Computed values

- amorphous-phase ZrF<sub>4</sub>, reaction Zr(CH3)2* + F* + CH4(g) → Zr(CH3)3* + HF(g) at a top Zr atom (originally bonded to 6 F), 1.39 nm² cell: RPBE//r2SCAN+rVV10 (remark: not checked against measurements; one site of one small amorphous model) ΔE of ligand uptake 3.18 eV
- bare rutile TiO2(110), reaction Ti(HCOO)* + HCOOH(g) → Ti(HCOO)2* + H* (on O) at a top Ti atom (originally bonded to 5 O), 1.15 nm² cell: ωB97M-V//r2SCAN+rVV10 (remark: not checked against measurements; a state may be metastable; sensitive to the slab's thickness) ΔE of ligand uptake -0.78 eV
- α-AlF<sub>3</sub>(01-12) (CN = 5 site), reaction AlBr* + F* + HBr(g) → AlBr2* + HF(g) at a top Al atom (originally bonded to 5 F), 1.92 nm² cell: rev-vdW-DF2//r2SCAN+rVV10 (remark: not checked against measurements; a state may be metastable) ΔE of ligand uptake 0.61 eV
- fluorinated α-Al<sub>2</sub>O<sub>3</sub>(0001) with 15.3 F/nm², reaction Al* + en(g) → Al(en)* (en = ethylenediamine) at a top Al atom (originally bonded to 3 O and 3 F), 1.37 nm² cell: rev-vdW-DF2//r2SCAN+rVV10 (remark: not checked against measurements) ΔE of ligand uptake -0.64 eV
- clean wurtzite ZnO(10-10) surface, reaction ZnCl2* + CH3CN(g) → ZnCl2(CH3CN)* at a top Zn atom (originally bonded to 3 O), 1.34 nm² cell: HSE06-D3(BJ)//r2SCAN+rVV10 (remark: not checked against measurements; a state may be metastable) ΔE of ligand uptake -0.82 eV
- LiF(100) surface, reaction Li* + F* + Hhfac(g) → Li(hfac)* + HF(g) at a top Li atom (originally bonded to 5 F), 1.18 nm² cell: rev-vdW-DF2//r2SCAN+rVV10 (remark: not checked against measurements) ΔE of ligand uptake 0.70 eV
- NiF2(110), reaction Ni* + F* + HCl(g) → NiCl* + HF(g) at a top Ni atom (originally bonded to 5 F), 1.20 nm² cell: RPBE//r2SCAN+rVV10 (remark: not checked against measurements; a state may be metastable) ΔE of ligand uptake 0.17 eV
- GaN(0001), with three F for every four top Ga atoms, reaction Ga* + F* + Sn(acac)2(g) → Ga(acac)* + SnF(acac)(g) at a top Ga atom (originally bonded to 3 N and 3 F), 1.40 nm² cell: HSE06-D3(BJ)//r2SCAN+rVV10 (remark: not checked against measurements; the polar slab has an unscreened field) ΔE of ligand uptake -2.09 eV
- NiCl<sub>2</sub>(10-14) surface, reaction Ni* + THF(g) → Ni(THF)* at a top Ni atom (originally bonded to 5 Cl), 1.44 nm² cell: rev-vdW-DF2//r2SCAN+rVV10 (remark: not checked against measurements) ΔE of ligand uptake -0.92 eV
- ZnF<sub>2</sub>(110) surface, reaction Zn* + pyridine(g) → Zn(py)* (py = pyridine) at a top Zn atom (originally bonded to 5 F), 1.65 nm² cell: r2SCAN+rVV10 (remark: not checked against measurements) ΔE of ligand uptake -1.75 eV
- m-HfO<sub>2</sub>(-111) chlorinated to 9.2 Cl per nm², reaction Hf(OCH3)2* + Cl* + CH3OH(g) → Hf(OCH3)3* + HCl(g) at a top Hf atom (originally bonded to 4 O and 3 Cl), 1.31 nm² cell: HSE06-D3(BJ)//r2SCAN+rVV10 (remark: not checked against measurements; includes the strain of a crowded layer; may include a rearrangement of the surface) ΔE of ligand uptake -0.11 eV
- pristine hexagonal La<sub>2</sub>O<sub>3</sub>(0001), reaction La(OCH3)* + CH3OH(g) → La(OCH3)2* + H* (on O) at a top La atom (originally bonded to 6 O), 1.20 nm² cell: rev-vdW-DF2//r2SCAN+rVV10 (remark: not checked against measurements) ΔE of ligand uptake -1.20 eV
- ZrO<sub>2</sub>(-111) (monoclinic, fluorinated surface, 18.0 F/nm²), reaction ZrI2* + F* + HI(g) → ZrI3* + HF(g) at a top Zr atom (originally bonded to already come out onto the surface, 6.4 Å from its site, and has 6 F), in a rebuilt form of the surface, 1.33 nm² cell: r2SCAN+rVV10 (remark: not checked against measurements; a state may be metastable; the surface has many rebuilt forms, and lower ones may exist; the surface is metastable, as it has a lower form) ΔE of ligand uptake 0.36 eV
- clean (110) facet of rutile-structured SnO<sub>2</sub>, reaction Sn(acac)* + Hacac(g) → Sn(acac)2* + H* (on O) at a top Sn atom (originally bonded to 5 O), 1.29 nm² cell: HSE06-D3(BJ)//r2SCAN+rVV10 (remark: not checked against measurements; a state may be metastable; sensitive to the slab's thickness) ΔE of ligand uptake 0.03 eV
- HfF4(100), reaction Hf(CH3COO)2* + F* + CH3COOH(g) → Hf(CH3COO)3* + HF(g) at a top Hf atom (originally bonded to 6 F), 1.52 nm² cell: r2SCAN+rVV10 (remark: not checked against measurements) ΔE of ligand uptake -0.40 eV
- fluorine-passivated β-Ga<sub>2</sub>O<sub>3</sub>(010) with 11.6 fluorine atoms per nm², reaction Ga(CO)* + CO(g) → Ga(CO)2* at a top Ga atom (originally bonded to 3 F and 2 O), 1.37 nm² cell: r2SCAN+rVV10 (remark: not checked against measurements; a state may be metastable; the surface is metastable, as it has a lower form) ΔE of ligand uptake 0.18 eV
- LaF<sub>3</sub>(0001) surface, reaction La(OCH3)2* + F* + CH3OH(g) → La(OCH3)3* + HF(g) at a top La atom (originally bonded to 9 F), 1.33 nm² cell: rev-vdW-DF2//r2SCAN+rVV10 (remark: not checked against measurements) ΔE of ligand uptake 0.60 eV
- MgCl2(10-14), reaction Mg* + pyridine(g) → Mg(py)* (py = pyridine) at a top Mg atom (originally bonded to 5 Cl), 1.56 nm² cell: RPBE//r2SCAN+rVV10 (remark: not checked against measurements) ΔE of ligand uptake -0.65 eV
- ScF3(100) at its fivefold site, reaction Sc(NH3)* + NH3(g) → Sc(NH3)2* at a top Sc atom (originally bonded to 5 F), 1.62 nm² cell: HSE06-D3(BJ)//r2SCAN+rVV10 (remark: not checked against measurements; a state may be metastable) ΔE of ligand uptake -0.48 eV
- ZrO<sub>2</sub>(-111) (monoclinic, fluorinated surface, 18.0 F/nm²), reaction Zr* + F* + Hacac(g) → Zr(acac)* + HF(g) at a top Zr atom (originally bonded to already come out onto the surface, 6.4 Å from its site, and has 6 F), in a rebuilt form of the surface, 1.33 nm² cell: r2SCAN+rVV10 (remark: not checked against measurements; includes a rearrangement of the surface; the surface has many rebuilt forms, and lower ones may exist; the surface is metastable, as it has a lower form) ΔE of ligand uptake -0.89 eV
- amorphous-phase AlOF, reaction Al* + F* + HI(g) → AlI* + HF(g) at a top Al atom (originally bonded to 4 F and 2 O), in a rebuilt form of the surface, 1.39 nm² cell: r2SCAN+rVV10 (remark: not checked against measurements; one site of one small amorphous model) ΔE of ligand uptake 0.32 eV
- HfF4(100), reaction HfBr3* + F* + SiBr4(g) → HfBr4* + SiFBr3(g) at a top Hf atom (originally bonded to 6 F), 1.52 nm² cell: RPBE//r2SCAN+rVV10 (remark: not checked against measurements; a state may be metastable) ΔE of ligand uptake -0.45 eV
- fluorinated bixbyite In2O3(111), with 3.4 F per nm², reaction InBr2* + F* + HBr(g) → InBr3* + HF(g) at a top In atom (originally bonded to 3 O and 3 F), 1.78 nm² cell: RPBE//r2SCAN+rVV10 (remark: not checked against measurements; a state may be metastable) ΔE of ligand uptake -0.15 eV
- Co(0001) with a single adatom, reaction Co(tfac)* + Htfac(g) → Co(tfac)2* + 0.5 H2(g) (tfac = trifluoroacetylacetonate) at the added Co atom (originally bonded to 3 Co), 1.31 nm² cell: rev-vdW-DF2//r2SCAN+rVV10 (remark: not checked against measurements; crowded by its periodic images) ΔE of ligand uptake -1.85 eV